With rev-vdW-DF2, we obtain for cyclo[BBB] adsorbed on Mo(321) a shortest B–Mo bond length between adsorbate and surface of 2.20 Å and a longest B–B bond in the adsorbed species of 1.69 Å.